Calculated properties

| crystal | symmetry | system | theory | result |
|---|---|---|---|---|
| AlC2RuZr4 | P-6m2, no. 187 | at 8 GPa | WC | electronic density of states near the Fermi level (within about 0.2 eV) 0.600 states/eV per atom |
| β-Sn | I41/amd, no. 141 | - | WC | electronic density of states near the Fermi level (within about 0.2 eV) 0.472 states/eV per atom; mean magnitude of the group velocity on the Fermi surface 12.82 10⁵ m/s |
| Al5Ir4Pt | P4/m, no. 83 | - | PBEsol | electronic density of states near the Fermi level (within about 0.2 eV) 0.430 states/eV per atom |
| AlAsGa3Sb3 | P3m1, no. 156 | +2% biaxial strain in the (0001) plane, other dimensions held | PBEsol | electronic density of states near the Fermi level (within about 0.2 eV) 0.044 states/eV per atom; E_strain 8.345 meV atom⁻¹; mean biaxial stress (tension positive) 2.459 GPa |
| PdPtSn4 | P4/mmm, no. 123 | - | r2SCAN | electronic density of states near the Fermi level (within about 0.2 eV) 0.326 states/eV per atom |
| Ag2InNi3 | C2, no. 5 | at 20 GPa | LDA | electronic density of states near the Fermi level (within about 0.2 eV) 0.661 states/eV per atom |
| MoRuSi | P-6m2, no. 187 | on the lattice of MoRuGe | r2SCAN+rVV10 | electronic density of states near the Fermi level (within about 0.2 eV) 0.366 states/eV per atom; mean magnitude of the group velocity on the Fermi surface 5.329 10⁵ m/s |
| Ag2Co2Ir3 | Cm, no. 8 | -0.8% biaxial strain in the (001) plane | r2SCAN | electronic density of states near the Fermi level (within about 0.2 eV) 0.741 states/eV per atom; spin polarization near EF -37.05 %; maximum local spin moment 2.113 μB |
| NbRu5Al4 | P4/mmm | - | HSEsol | electronic density of states near the Fermi level (within about 0.2 eV) 0.405 states/eV per atom; Hill shear modulus 131.5 GPa; aggregate Young's modulus Y (VRH) 334.0 GPa; second-order elastic constant C11 434.1 GPa; second-order elastic constant C12 156.1 GPa; second-order elastic constant C13 144.1 GPa |
| FeGaSnZr6 | P-6, no. 174 | -2% biaxial strain in the (0001) plane | mBEEF | electronic density of states near the Fermi level (within about 0.2 eV) 1.138 states/eV per atom; E_strain 8.810 meV atom⁻¹; mean biaxial stress (tension positive) -3.004 GPa |
| Ta2IrGe2 | P4/mbm | - | rSCAN | electronic density of states near the Fermi level (within about 0.2 eV) 0.740 states/eV per atom |
| Al3As2P | P-3m1, no. 164 | - | rVV10 | electronic density of states near the Fermi level (within about 0.2 eV) 0.402 states/eV per atom |